compound	space group	functional	result	expt.
BiCoF6	P-1, no. 2	r²SCAN+U	mass per unit volume 5.42 g/cm^3; energy relative to competing phases 51 meV atom⁻¹	-
AgCuO2	P2_1/c, no. 14	r²SCAN	mass per unit volume 7.30 g/cm^3; energy relative to competing phases 25 meV atom⁻¹; cohesion energy 3.60 eV atom⁻¹	-
Na2BiAsO6	R-3, no. 148	r²SCAN	mass per unit volume 6.27 g/cm^3; energy relative to competing phases 187 meV atom⁻¹; cohesion energy 3.76 eV atom⁻¹	-
GdFe4Be2Al6	Immm, no. 71	r²SCAN	mass per unit volume 5.17 g/cm^3; energy relative to competing phases 74 meV atom⁻¹; cohesion energy 4.26 eV atom⁻¹; density of states at the Fermi level 0.48 per eV per atom	-
Li7VF9	Cm, no. 8	r²SCAN+U	mass per unit volume 2.92 g/cm^3; energy relative to competing phases 44 meV atom⁻¹	-
YO(OH)	Pca2_1, no. 29	PBE	mass per unit volume 4.62 g/cm^3; energy relative to competing phases 21 meV atom⁻¹; cohesion energy 5.80 eV atom⁻¹	-
Pd(BF4)F3	P3m1, no. 156	r²SCAN	mass per unit volume 3.59 g/cm^3; energy relative to competing phases 71 meV atom⁻¹; cohesion energy 3.85 eV atom⁻¹	-
HgO	P3_112, no. 151	r²SCAN+rVV10	mass per unit volume 10.73 g/cm^3; energy relative to competing phases 35 meV atom⁻¹; cohesion energy 2.21 eV atom⁻¹	HgO (Pnma): cohesive energy = 401.32 kJ/mol (enthalpy of atomisation at 298 K); HgO (montroydite, orthorhombic, Pnma): density = 11.22 g/cm³
Au2ReBr6	C2/m	r²SCAN+rVV10	mass per unit volume 6.75 g/cm^3; energy relative to competing phases 60 meV atom⁻¹; cohesion energy 2.94 eV atom⁻¹	-
ν-DyBO3	P-1, no. 2	r²SCAN	mass per unit volume 6.64 g/cm^3; energy relative to competing phases 17 meV atom⁻¹	density = 7.113 g/cm³ (χ-DyBO3 (triclinic), polymorph made under high pressure)
GdMoC2	Pnma	r²SCAN	mass per unit volume 8.67 g/cm^3; energy relative to competing phases 26 meV atom⁻¹; cohesion energy 6.52 eV atom⁻¹; density of states at the Fermi level 0.32 per eV per atom	-
orthorhombic perovskite SrHfO3	Pnma, no. 62	r²SCAN	mass per unit volume 7.64 g/cm^3; energy relative to competing phases -49 meV atom⁻¹; cohesion energy 6.99 eV atom⁻¹	density = 7.6 g/cm³ (orthorhombic perovskite)
Sm3PbN	Pm-3m, no. 221	r²SCAN	mass per unit volume 9.25 g/cm^3; energy relative to competing phases -2 meV atom⁻¹; density of states at the Fermi level 0.58 per eV per atom	-
LuW5B4	Pmmm, no. 47	r²SCAN	mass per unit volume 15.69 g/cm^3; energy relative to competing phases 11 meV atom⁻¹; cohesion energy 7.28 eV atom⁻¹; density of states at the Fermi level 0.24 per eV per atom	-
BiAs9Te6	R3m, no. 160	r²SCAN+rVV10	mass per unit volume 6.58 g/cm^3; energy relative to competing phases 74 meV atom⁻¹; cohesion energy 2.79 eV atom⁻¹; density of states at the Fermi level 0.06 per eV per atom	-
RbLiF2	C2/c, no. 15	r²SCAN	mass per unit volume 3.48 g/cm^3; energy relative to competing phases 4 meV atom⁻¹; cohesion energy 4.04 eV atom⁻¹	-
Li6Co3I14	P-1, no. 2	r²SCAN+rVV10	mass per unit volume 4.01 g/cm^3; cohesion energy 2.72 eV atom⁻¹	-
Cs2LiAl3F12	R-3m, no. 166	PBE	mass per unit volume 3.72 g/cm^3; energy relative to competing phases -21 meV atom⁻¹; cohesion energy 4.88 eV atom⁻¹	-
HfTa2B4	Immm, no. 71	PBE	mass per unit volume 12.89 g/cm^3; energy relative to competing phases 16 meV atom⁻¹; cohesion energy 7.70 eV atom⁻¹; density of states at the Fermi level 0.14 per eV per atom	-
CrF3	R-3c, no. 167	r²SCAN+U	mass per unit volume 3.90 g/cm^3	density = 3.78 g/cm³
Sr2AgZn2P3	P63/mmc	r²SCAN	mass per unit volume 4.83 g/cm^3; energy relative to competing phases 30 meV atom⁻¹; cohesion energy 3.27 eV atom⁻¹	-
ScHTe	P-6m2	r²SCAN	mass per unit volume 5.75 g/cm^3; energy relative to competing phases 14 meV atom⁻¹; cohesion energy 3.93 eV atom⁻¹	-
K2MnVF6	Fm-3m	PBE	mass per unit volume 3.33 g/cm^3; energy relative to competing phases 78 meV atom⁻¹; cohesion energy 4.40 eV atom⁻¹	-
KFeO2	Ima2, no. 46	r²SCAN+U	mass per unit volume 3.29 g/cm^3; energy relative to competing phases 19 meV atom⁻¹	-
CaYFeH5	Imm2, no. 44	r²SCAN	mass per unit volume 3.82 g/cm^3; energy relative to competing phases 117 meV atom⁻¹; cohesion energy 3.34 eV atom⁻¹	-
Co2Ni6Al5Si3	R3	PBE	mass per unit volume 6.04 g/cm^3; energy relative to competing phases 10 meV atom⁻¹; cohesion energy 4.95 eV atom⁻¹; density of states at the Fermi level 0.20 per eV per atom	-
CsTaCl6	R-3, no. 148	PBE	mass per unit volume 3.23 g/cm^3; energy relative to competing phases 6 meV atom⁻¹; cohesion energy 3.81 eV atom⁻¹	-
LiBF4	I41/amd	r²SCAN	mass per unit volume 2.73 g/cm^3; energy relative to competing phases 36 meV atom⁻¹; cohesion energy 5.02 eV atom⁻¹	LiBF4 (P3121): density = 1.967 g/cm³
Na2HgGeSe4	I-4, no. 82	r²SCAN+rVV10	mass per unit volume 4.71 g/cm^3; energy relative to competing phases 36 meV atom⁻¹; cohesion energy 2.93 eV atom⁻¹	-
LuOs2Si	R-3m, no. 166	PBE	mass per unit volume 14.57 g/cm^3; energy relative to competing phases 109 meV atom⁻¹; cohesion energy 6.82 eV atom⁻¹; density of states at the Fermi level 1.00 per eV per atom	-
LiMnFeO3	C2221	r²SCAN+U	mass per unit volume 3.90 g/cm^3; energy relative to competing phases 20 meV atom⁻¹	-
KSrTiOsO6	F-43m, no. 216	r²SCAN+U	mass per unit volume 6.40 g/cm^3; density of states at the Fermi level 0.091 per eV per atom	-